Task: estimate the scalar-relativistic MP2 result for an isolated pair of neutral Ca and Pd atoms (lowest electronic state found, classical scattering by the repulsive part of the potential, by centre-of-mass energy) (remark: not checked against measurements).
Answer: transport cross section at 100 eV 3.86 Å², transport cross section at 300 eV 2.43 Å², transport cross section at 1000 eV 1.35 Å² and transport cross section at 3000 eV 0.674 Å²

Q: What does scalar-relativistic r2SCAN give for the K–Ru pair (neutral atoms, isolated) (collision treated classically, repulsive wall only, lowest state found, as a function of relative translational energy) (remark: not checked against measurements)?
A: The transport cross section at 100 eV is 3.86 Å², the transport cross section at 300 eV is 2.40 Å², the transport cross section at 1000 eV is 1.30 Å² and the transport cross section at 3000 eV is 0.638 Å².

Task: estimate the scalar-relativistic LDA result for an isolated pair of neutral Mg and Br atoms (lowest electronic state found, classical scattering by the repulsive part of the potential, by centre-of-mass energy) (remark: not checked against measurements; the basis may hold a barely bound electron too tightly).
Answer: transport cross section at 300 eV 1.86 Å², transport cross section at 1000 eV 0.927 Å² and transport cross section at 3000 eV 0.421 Å²

Task: estimate the scalar-relativistic PBE0 result for the Al–Pb pair (neutral atoms, isolated) (collision treated classically, repulsive wall only, lowest state found, as a function of relative translational energy) (remark: not checked against measurements).
Answer: transport cross section at 100 eV 4.19 Å², transport cross section at 300 eV 2.57 Å², transport cross section at 1000 eV 1.34 Å² and transport cross section at 3000 eV 0.667 Å²

Q: What does scalar-relativistic r2SCAN give for the H–Ta pair (neutral atoms, isolated) (collision treated classically, repulsive wall only, lowest state found, as a function of relative translational energy) (remark: not checked against measurements)?
A: The transport cross section at 100 eV is 1.18 Å², the transport cross section at 300 eV is 0.575 Å², the transport cross section at 1000 eV is 0.223 Å² and the transport cross section at 3000 eV is 0.0827 Å².

Q: What does scalar-relativistic r2SCAN give for the La–Pt pair (neutral atoms, isolated) (collision treated classically, repulsive wall only, lowest state found, as a function of relative translational energy) (remark: not checked against measurements)?
A: The transport cross section at 100 eV is 5.46 Å², the transport cross section at 300 eV is 3.76 Å², the transport cross section at 1000 eV is 2.26 Å² and the transport cross section at 3000 eV is 1.28 Å².

Q: What does scalar-relativistic MP2 give for the Zr–Te pair (neutral atoms, isolated) (collision treated classically, repulsive wall only, lowest state found, as a function of relative translational energy) (remark: not checked against measurements; less sure, as one determinant describes the pair poorly)?
A: The transport cross section at 100 eV is 5.62 Å², the transport cross section at 300 eV is 3.47 Å², the transport cross section at 1000 eV is 1.89 Å² and the transport cross section at 3000 eV is 1.02 Å².

Task: estimate the scalar-relativistic PBE0 result for the P–Te pair (neutral atoms, isolated) (collision treated classically, repulsive wall only, lowest state found, as a function of relative translational energy) (remark: not checked against measurements).
Answer: transport cross section at 100 eV 4.33 Å², transport cross section at 300 eV 2.54 Å², transport cross section at 1000 eV 1.31 Å² and transport cross section at 3000 eV 0.621 Å²

Task: estimate the scalar-relativistic MP2 result for the He–V pair (neutral atoms, isolated) (collision treated classically, repulsive wall only, lowest state found, as a function of relative translational energy) (remark: not checked against measurements).
Answer: transport cross section at 100 eV 1.23 Å², transport cross section at 300 eV 0.570 Å², transport cross section at 1000 eV 0.217 Å² and transport cross section at 3000 eV 0.0698 Å²

Task: estimate the scalar-relativistic CCSD(T) result for the Ta–Bi pair (neutral atoms, isolated) (collision treated classically, repulsive wall only, lowest state found, as a function of relative translational energy) (remark: not checked against measurements).
Answer: transport cross section at 100 eV 6.09 Å² and transport cross section at 300 eV 3.96 Å²

Task: estimate the scalar-relativistic Hartree-Fock result for an isolated pair of neutral Mg and Hg atoms (lowest electronic state found, classical scattering by the repulsive part of the potential, by centre-of-mass energy) (remark: not checked against measurements).
Answer: transport cross section at 100 eV 4.06 Å², transport cross section at 300 eV 2.45 Å², transport cross section at 1000 eV 1.25 Å² and transport cross section at 3000 eV 0.624 Å²

Task: estimate the scalar-relativistic ωB97M-V result for an isolated pair of neutral N and Y atoms (lowest electronic state found, classical scattering by the repulsive part of the potential, by centre-of-mass energy) (remark: not checked against measurements).
Answer: transport cross section at 100 eV 2.53 Å², transport cross section at 300 eV 1.54 Å², transport cross section at 1000 eV 0.724 Å² and transport cross section at 3000 eV 0.318 Å²